Simulation summary

According to DFT (r2SCAN), rhombohedral Ba7Sn(BO3)6 [#148] (elements: Ba and Sn) has an energy cost of the most favourable interchange of one barium atom and one tin atom of 1.42 eV.